According to PET-OMat-S (machine-learned potential), TlCoF6 (space group R-3) has a shear modulus (Hill average) of 22.11 GPa, a Young's modulus (Hill average) of 50.66 GPa, an elastic constant C11 of 44.79 GPa, an elastic constant C12 of -2.38 GPa, an elastic constant C13 of 21.43 GPa and an elastic constant C33 of 67.43 GPa.